DFT results

cubic SrPtGe(001) (space group P213), 13.2 Å thick layer
functional: MS1
electronic DOS in a window of about ±0.2 eV centered on the Fermi energy: 0.385 states/eV per atom

CuSbS2 (space group C2/c)
functional: GGA-PBEsol
a: 7.643 angstrom
b: 8.173 angstrom
cell parameter along the c axis: 6.420 angstrom
theoretical density: 5.134 g/cc
mean NN distance: 2.331 angstrom
angle β between the conventional lattice vectors a and c: 126.4 deg
lab value: CuSbS2 (chalcostibite, Pnma): density 4.95 g/cm³ (natural mineral)

lithium azide (LiN3), (010) surface plane, 11.5 Å thick layer
functional: r2SCAN+rVV10
surface energy σ: 0.37 J m⁻²

rhombohedral CsLuTe2 (space group R-3m)
functional: HSE
formation energy from the elements: -1.54 eV/atom

MnAu5In (space group P4/mmm), neutral In vacancy, 28-atom cell
functional: HSE
remark: doubtful
spin polarization near the Fermi level: -3.07 %

rhombohedral Mg2IrCuO6 (space group R3), neutral copper vacancy (V_{Cu}), 40-atom cell, chemical potentials of the pure elements
functional: mBEEF
remark: doubtful: it includes the strain energy of another functional's geometry
E_form: 2.71 eV

monoclinic LuAg5 (space group C2/m)
functional: SOGGA
electronic DOS in a window of about ±0.4 eV centered on the Fermi energy: 0.378 states/eV per atom

tetragonal YRh2Zn2 (space group P4/mbm)
functional: r²SCAN
a: 7.220 angstrom
cell parameter along the c axis: 3.065 angstrom
theoretical density: 8.844 g/cc
mean NN distance: 2.588 angstrom
smallest interatomic separation: 2.441 angstrom

Mg2LaZn4 (space group I4/mmm)
functional: PBEsol+D3(BJ)
remark: doubtful
electronic DOS in a window of about ±0.2 eV centered on the Fermi energy: 0.444 states/eV per atom

triclinic Ba2Ru7O18 (space group P-1)
functional: r2SCAN+rVV10
electronic DOS in a window of about ±0.4 eV centered on the Fermi energy: 0.599 states/eV per atom

monoclinic InSbSe (space group Pm), atomically thin sheet, 1L nanosheet
functional: HSE06+D3
energy of cleavage: 0.19 J m⁻²

monoclinic Pb2Sn2S2TeSe (space group C2/m)
functional: GGA-PBEsol
formation energy from the elements: -0.43 eV/atom